DFT results

Q: What does r²SCAN+rVV10 give for the Wulff shape of wurtzite (P63mc) GaN (with water at a chemical potential of -1.5 eV from a free molecule's energy at 0 K, built from the faces (0001), (10-10), (11-20)) (remark: not checked against measurements)?
A: The contribution of (10-10) facets to the total surface area is 72 %, the contribution of (0001) facets to the total surface area is 28 % and the contribution of (11-20) facets to the total surface area is 0.0 %.